{"formula": "diffusion of Nb along the fcc Rh Σ5 (310)[001] symmetric tilt GB", "xc": "PBEsol", "remark": "the same calculation in r2SCAN missed its lab check; may depend on the cell's width", "migration barrier of the Nb interstitial or interstitialcy (along [001]) [eV]": 0.73}